According to SevenNet-0 (machine-learned potential), ordered Hg0.25Mg0.75S0.5Se0.5 (space group P3m1, trigonal) has a frequency of the lowest Γ-point optical mode (negative values denote imaginary frequencies) of 27.30 1/cm.
According to PET-MAD-S 1.6 (machine-learned potential), ordered In0.5Ga0.25Al0.25N (space group P21, monoclinic) (+3% shear strain between [100] and [010]) has a frequency of the lowest Γ-point optical mode (negative values denote imaginary frequencies) of 104.0 1/cm.
According to GGA-PBE, LaYO3 (space group P3m1, trigonal) (-1.2% uniaxial strain along [1-100]) has a frequency of the lowest Γ-point optical mode (negative values denote imaginary frequencies) of 112.0 1/cm, an average high-frequency dielectric constant of 4.605 and an orientationally averaged refractive index in the long-wavelength limit of 2.146.
At the WC level, KCdSb (space group P4/nmm, tetragonal) shows a frequency of the lowest Γ-point optical mode (negative values denote imaginary frequencies) of 34.70 1/cm.
At the GGA-PBEsol level, LaTiO2Se (space group P4/mmm, tetragonal) shows a frequency of the lowest Γ-point optical mode (negative values denote imaginary frequencies) of -143.3 1/cm.
At the GGA-PBEsol level, Ga2AlAs3 (space group Imm2, orthorhombic) (+3% biaxial strain in the (001) plane) shows a frequency of the lowest Γ-point optical mode (negative values denote imaginary frequencies) of 76.85 1/cm.
According to MACE-MPA-0 (machine-learned potential), Ti2IrCo5 (space group Amm2) has a frequency of the lowest Γ-point optical mode (negative values denote imaginary frequencies) of 91.73 1/cm.
According to PET-OMat-S+D3(BJ) (machine-learned potential), CaMg2As2 (space group P-3m1, trigonal) (+1.6% biaxial strain in the (0001) plane, other dimensions held) has a frequency of the lowest Γ-point optical mode (negative values denote imaginary frequencies) of 109.2 1/cm.
According to PET-OMAD-S (machine-learned potential), ScPb2AsS6 (space group Fm-3m, cubic) has a frequency of the lowest Γ-point optical mode (negative values denote imaginary frequencies) of -156.8 1/cm.
At the DFT-LDA level, ordered Ge0.125Si0.875 (space group Pmm2, orthorhombic) (+4.5% shear strain between [100] and [010]) shows a frequency of the lowest Γ-point optical mode (negative values denote imaginary frequencies) of 108.6 1/cm.
At the GGA-PBEsol level, IrCoCuAl (space group F-43m) shows a frequency of the lowest Γ-point optical mode (negative values denote imaginary frequencies) of 166.3 1/cm.
At the GGA-PBE level, C15 Laves phase TaV2 (+1.2% biaxial strain in the (001) plane) shows a frequency of the lowest Γ-point optical mode (negative values denote imaginary frequencies) of 145.4 1/cm.
According to Tersoff (force field), ordered Si0.5Ge0.5 (space group Pmma, orthorhombic) (+1% biaxial strain in the (001) plane) has a frequency of the lowest Γ-point optical mode (negative values denote imaginary frequencies) of 177.8 1/cm.
At the DFT-LDA level, ordered AlTe0.5Se0.5 (space group R3m, rhombohedral) shows a frequency of the lowest Γ-point optical mode (negative values denote imaginary frequencies) of 55.65 1/cm.
According to PET-OMAD-S (machine-learned potential), GeSc2Se2Te2 (space group Imm2) has a frequency of the lowest Γ-point optical mode (negative values denote imaginary frequencies) of -69.75 1/cm.
At the MACE-MPA-0 (machine-learned potential) level, ordered Hf0.5Ti0.5B2 (space group P6/mmm, hexagonal) (+3.6% uniaxial strain along [0001]) shows a frequency of the lowest Γ-point optical mode (negative values denote imaginary frequencies) of 181.9 1/cm.
At the Stillinger-Weber (force field) level, Hg2ZnTe3 (space group Imm2, orthorhombic) shows a frequency of the lowest Γ-point optical mode (negative values denote imaginary frequencies) of 46.67 1/cm.
According to CHGNet 0.3.0 (machine-learned potential), L12 TaIr3 has a frequency of the lowest Γ-point optical mode (negative values denote imaginary frequencies) of 33.54 1/cm.
At the DFT-LDA level, CaAl2 (space group I4/mmm, tetragonal) shows a frequency of the lowest Γ-point optical mode (negative values denote imaginary frequencies) of 177.2 1/cm.
According to GGA-PBE, a two-dimensional crystal of ordered InTe0.5Se0.5 has a frequency of the lowest Γ-point optical mode (negative values denote imaginary frequencies) of 34.52 1/cm.
At the PET-OMAD-S (machine-learned potential) level, CsBiO3 (space group Pm-3m) shows a frequency of the lowest Γ-point optical mode (negative values denote imaginary frequencies) of 90.48 1/cm.
According to PET-OMat-S (machine-learned potential), BiTiO3 (space group R3m, rhombohedral) has a frequency of the lowest Γ-point optical mode (negative values denote imaginary frequencies) of -27.88 1/cm.
According to DFT-LDA, Na2WO4 (space group Cmcm, orthorhombic) has a frequency of the lowest Γ-point optical mode (negative values denote imaginary frequencies) of 19.78 1/cm.
According to r²SCAN, laurite (RuS2) (at 3 GPa) has a frequency of the lowest Γ-point optical mode (negative values denote imaginary frequencies) of 180.0 1/cm.
At the MACE-MPA-0 (machine-learned potential) level, K4BiAsCl12 (space group R-3m) shows a frequency of the lowest Γ-point optical mode (negative values denote imaginary frequencies) of -48.63 1/cm.
According to GGA-PBEsol, Ba3ZrSn2O9 (space group P-3m1, trigonal) has a frequency of the lowest Γ-point optical mode (negative values denote imaginary frequencies) of 93.76 1/cm.
According to DFT-LDA, B2NP (space group P-6m2) has a frequency of the lowest Γ-point optical mode (negative values denote imaginary frequencies) of -239.2 1/cm.
According to GFN1-xTB (tight binding), a sheet of PtSe2 (+3% biaxial strain in its plane) has a frequency of the lowest Γ-point optical mode (negative values denote imaginary frequencies) of 145.4 1/cm.
At the DFT-LDA level, a sheet of HfSe2 (+2.4% uniaxial strain in its plane, at right angles to a shortest lattice vector) shows a frequency of the lowest Γ-point optical mode (negative values denote imaginary frequencies) of 94.72 1/cm.
According to GGA-PBE, CsCl-type RuAl (+1% uniaxial strain along [111]) has a frequency of the lowest Γ-point optical mode (negative values denote imaginary frequencies) of 295.5 1/cm.
At the PET-OMat-S (machine-learned potential) level, RuNiCu3 (space group I4mm) shows a frequency of the lowest Γ-point optical mode (negative values denote imaginary frequencies) of 91.67 1/cm.
At the PET-OMat-S (machine-learned potential) level, Be12Ni (space group I4/mmm) shows a frequency of the lowest Γ-point optical mode (negative values denote imaginary frequencies) of 95.75 1/cm.